First-principles data

compound	symmetry	case	measured	functional	remark	result
ReI3	P21/m, No. 11	Mn_Re (7-fold site), site fraction 1/6	-	LC-ωPBE	-	cell spin magnetic moment 0.000 μB
Bi5S7	C2/m	neutral S vacancy (site 3 of 4), 36-atom cell	-	hybrid DFT (HSE06)	-	DOS within ~0.4 eV of EF 0.171 states/eV per atom
CaIn6Ga	P4/mmm, No. 123	neutral V_In (site 2 of 2), calculated in a cell of 32 atoms	-	DFT-PBEsol	-	DOS within ~0.4 eV of EF 0.473 states/eV per atom
HfPtSi	P21/m, No. 11	(0 1 0) facet, film thickness 7.8 Å	-	DFT (r2SCAN)	-	computed band gap 0.00 eV
TiWN	I41md, No. 109	S_N, site fraction 1/10	-	HSEsol	-	DOS within ~0.4 eV of EF 0.372 states/eV per atom
matlockite-type BaFI	P4/nmm	(100) surface, 4.6 Å film	-	DFT (r2SCAN)	-	ionization potential 6.69 eV
Ba2Au2SnAs	P-6m2	Ge substituting for As, 1 in 4	-	DFT (r2SCAN)	-	energy of substitution 1.07 eV
BaSb2P	C2/m	neutral Ba vacancy, 32-atom cell, from the pure elements	-	vdW-DF2	doubtful: it includes the strain energy of another functional's geometry	formation energy E_f 3.26 eV
NaCl	-	(0 0 1) facet, film thickness 11.2 Å	bulk NaCl (Fm-3m): band gap = 8.97 eV	PBEsol+D3(BJ)	-	computed direct band gap 5.180 eV
Pb4SnS5	I4/m, No. 87	(1 0 0) facet, film thickness 18.6 Å	-	hybrid DFT (HSE06)	-	avg. NN distance rNN 2.686 Å; slab thickness between the outermost nuclei 17.81 Å; minimum distance between any two atoms 2.560 Å
SrAl12	I4/mmm, No. 139	neutral V_Sr, calculated in a cell of 52 atoms	-	rev-vdW-DF2	-	DOS within ~0.4 eV of EF 0.407 states/eV per atom
Cs2VF4	I4/mmm, No. 139	-	-	TASK	not the ground state	largest local magnetic moment (spin contribution) 2.786 μB